a parallel bilayer of GaSe-type AlSe on SnS2 in AbC AbbA stacking, sites lettered from the bottom, anions in capitals, strained to a common lattice by DFT (LDA) (remark: not checked against measurements) -> vdW gap d_vdW (atomic plane to atomic plane) 2.937 Å, electrostatic potential of the top vacuum region relative to the bottom one 177.9 mV, interlayer shear mode (SM) frequency for rigid layers 19.4 cm^-1, rigid-layer compressional mode frequency 31.2 cm^-1
parallel CdI₂-type ZnBr₂-on-ZrSe₂ bilayer, AbC AbC stacked, sites labeled bottom to top, uppercase for anions and lowercase for cations, strained to the same lattice parameter by DFT (LDA) (remark: not checked against measurements) -> vdW gap d_vdW (atomic plane to atomic plane) 2.980 Å, electrostatic potential of the top vacuum region relative to the bottom one 157.6 mV, interlayer shear mode (SM) frequency for rigid layers 17.0 cm^-1, rigid-layer compressional mode frequency 32.3 cm^-1
bilayer of α-In2Se3-type Al2Te3 (fourfold side down) on α-In2Se3-type Al2Te3 (fourfold side up) in AcBbA BaAcB stacking, site order: bottom to top, uppercase = anion by DFT (LDA) (remark: not checked against measurements) -> vdW gap d_vdW (atomic plane to atomic plane) 3.404 Å, interlayer shear mode (SM) frequency for rigid layers 11.6 cm^-1, rigid-layer compressional mode frequency 21.6 cm^-1
heterobilayer of ZrSSe over ZrS₂, stacked AbC AcB, with atomic planes Se, Zr, S from the bottom up in the upper layer, sites labeled bottom to top, uppercase for anions and lowercase for cations, strained to the same lattice parameter by r²SCAN+rVV10 (remark: not checked against measurements) -> vdW gap d_vdW (atomic plane to atomic plane) 3.118 Å, electrostatic potential of the top vacuum region relative to the bottom one 98.0 mV, interlayer shear mode (SM) frequency for rigid layers 16.0 cm^-1, rigid-layer compressional mode frequency 36.6 cm^-1, 2D electron density lost by the bottom layer to the top layer -1.36 ×10¹² cm⁻²
AbbA BccB Ga₂SeTe homobilayer of GaSe-type layers, sequence Te-Ga-Ga-Se / Se-Ga-Ga-Te from the bottom up, site order: bottom to top, uppercase = anion by rev-vdW-DF2 (remark: not checked against measurements; sensitive to the choice of valence shells) -> vdW gap d_vdW (atomic plane to atomic plane) 3.131 Å
monolayer HfSSe on monolayer HfSe₂, S-Hf-Se from the bottom, in AbC AbC stacking, sites labeled bottom to top, uppercase for anions and lowercase for cations, strained to the same lattice parameter by r²SCAN+rVV10 (remark: not checked against measurements) -> vdW gap d_vdW (atomic plane to atomic plane) 3.080 Å, electrostatic potential of the top vacuum region relative to the bottom one -41.2 mV, interlayer shear mode (SM) frequency for rigid layers 14.5 cm^-1, rigid-layer compressional mode frequency 28.0 cm^-1, 2D electron density lost by the bottom layer to the top layer -0.31 ×10¹² cm⁻²
bilayer of GaSe-type GaInS2 (S-Ga-In-S from the bottom) on SnSe2 in AbC AbbA stacking, sites labeled bottom to top, uppercase for anions and lowercase for cations, strained to the same lattice parameter by optB86b-vdW (remark: not checked against measurements; sensitive to the choice of valence shells) -> vdW gap d_vdW (atomic plane to atomic plane) 3.026 Å
untwisted (0°) GaSe bilayer with AbbA BccB interlayer registry, under 4 GPa of vertical compressive stress, atomic planes lettered upward, capitals mark anions by DFT (LDA) (remark: not checked against measurements) -> vdW gap d_vdW (atomic plane to atomic plane) 2.677 Å, electrostatic potential of the top vacuum region relative to the bottom one -60.7 mV, interlayer shear mode (SM) frequency for rigid layers 25.8 cm^-1, rigid-layer compressional mode frequency 46.0 cm^-1, V_top − V_bottom (mean electrostatic potential at each layer's atoms) -64.3 mV
AbbA BccB Ga₂SSe homobilayer of GaSe-type layers, sequence S-Ga-Ga-Se / Se-Ga-Ga-S from the bottom up, site order: bottom to top, uppercase = anion by optB86b-vdW (remark: not checked against measurements; sensitive to the choice of valence shells) -> vdW gap d_vdW (atomic plane to atomic plane) 3.247 Å
bilayer of α-In2Se3-type In2Te3 (fourfold side up) on α-In2Se3-type In2Te3 (fourfold side down) in AbBcA BcAaB stacking, site order: bottom to top, uppercase = anion by r²SCAN+rVV10 (remark: not checked against measurements; a layer's own planes slip at some shifts, so it may keep its form only by symmetry) -> vdW gap d_vdW (atomic plane to atomic plane) 3.169 Å, interlayer shear mode (SM) frequency for rigid layers 12.3 cm^-1, rigid-layer compressional mode frequency 17.1 cm^-1
bilayer of GaSe-type In2SSe (S-In-In-Se from the bottom) on InSe in AbbA BaaB stacking, sites labeled bottom to top, uppercase for anions and lowercase for cations, strained to the same lattice parameter by optB86b-vdW (remark: not checked against measurements; sensitive to the choice of valence shells) -> vdW gap d_vdW (atomic plane to atomic plane) 3.022 Å
monolayer SnSSe on monolayer SnS₂, Se-Sn-S from the bottom, in AbC AbC stacking, sites labeled bottom to top, uppercase for anions and lowercase for cations, strained to the same lattice parameter by DFT (LDA) (remark: not checked against measurements) -> vdW gap d_vdW (atomic plane to atomic plane) 2.796 Å, electrostatic potential of the top vacuum region relative to the bottom one -159.4 mV, interlayer shear mode (SM) frequency for rigid layers 22.6 cm^-1, rigid-layer compressional mode frequency 32.4 cm^-1
a bilayer of GaSe-type In2SSe (S-In-In-Se from the bottom) on GaSe-type In2SSe (Se-In-In-S from the bottom) in AbbA BccB stacking, sites lettered from the bottom, anions in capitals by rev-vdW-DF2 (remark: not checked against measurements; sensitive to the choice of valence shells) -> vdW gap d_vdW (atomic plane to atomic plane) 2.887 Å
parallel CdI₂-type ZnCl₂-on-HfS₂ bilayer, AbC AbC stacked, sites labeled bottom to top, uppercase for anions and lowercase for cations, strained to the same lattice parameter by DFT (LDA) (remark: not checked against measurements) -> vdW gap d_vdW (atomic plane to atomic plane) 2.892 Å, electrostatic potential of the top vacuum region relative to the bottom one 115.5 mV, interlayer shear mode (SM) frequency for rigid layers 18.4 cm^-1, rigid-layer compressional mode frequency 35.6 cm^-1
Janus MoSSe homobilayer with atomic sequence S-Mo-Se-Se-Mo-S and stacking sequence AbA BcB from bottom to top, under +4% biaxial strain, stacking listed bottom to top, anions in uppercase by optB86b-vdW (remark: not checked against measurements; sensitive to the choice of valence shells) -> vdW gap d_vdW (atomic plane to atomic plane) 3.144 Å
antiparallel bilayer of GaSe-type AlS on GaS in AbbA BaaB stacking, sites labeled bottom to top, uppercase for anions and lowercase for cations, strained to the same lattice parameter by r²SCAN+rVV10 (remark: not checked against measurements) -> vdW gap d_vdW (atomic plane to atomic plane) 3.243 Å, electrostatic potential of the top vacuum region relative to the bottom one 17.4 mV, interlayer shear mode (SM) frequency for rigid layers 17.7 cm^-1, rigid-layer compressional mode frequency 35.3 cm^-1, 2D electron density lost by the bottom layer to the top layer -0.47 ×10¹² cm⁻²
heterobilayer of ZrSSe over SnS₂, stacked AbC AcB, with atomic planes S, Zr, Se from the bottom up in the upper layer, sites labeled bottom to top, uppercase for anions and lowercase for cations, strained to the same lattice parameter by r²SCAN+rVV10 (remark: not checked against measurements) -> vdW gap d_vdW (atomic plane to atomic plane) 3.105 Å, electrostatic potential of the top vacuum region relative to the bottom one -17.9 mV, interlayer shear mode (SM) frequency for rigid layers 14.3 cm^-1, rigid-layer compressional mode frequency 32.2 cm^-1, 2D electron density lost by the bottom layer to the top layer -1.16 ×10¹² cm⁻²
bilayer of α-In2Se3-type Al2Se3 (fourfold side down) in AbBcA BaAcB stacking, site order: bottom to top, uppercase = anion by DFT (LDA) (remark: not checked against measurements; rough, as the gap is nearly or fully closed) -> vdW gap d_vdW (atomic plane to atomic plane) 3.163 Å, electrostatic potential of the top vacuum region relative to the bottom one -3257.6 mV, interlayer shear mode (SM) frequency for rigid layers 13.7 cm^-1, rigid-layer compressional mode frequency 25.7 cm^-1
a bilayer of ZrSSe (S-Zr-Se from the bottom) on PtSe2 in AbC AcB stacking, sites lettered from the bottom, anions in capitals, strained to a common lattice by DFT (LDA) (remark: not checked against measurements) -> vdW gap d_vdW (atomic plane to atomic plane) 2.890 Å, electrostatic potential of the top vacuum region relative to the bottom one 82.3 mV, interlayer shear mode (SM) frequency for rigid layers 11.5 cm^-1, rigid-layer compressional mode frequency 28.2 cm^-1